Simulation summary

With r2SCAN, we obtain for Zn₂HgS₂Se (space group P3m1) a calculated widest band gap in the vicinity of the Fermi level of 0.995 eV and a calculated electronic gap between occupied and empty levels of 0.995 eV.
Calculations on a germanium-on-selenium substitution in B4 magnesium selenide (1 in every 24 substituted) with DSH (remark: doubtful) yield a calculated widest band gap in the vicinity of the Fermi level of 1.734 eV. Measurements on undoped MgSe (zincblende, F-43m) find a band gap of 4.0 eV.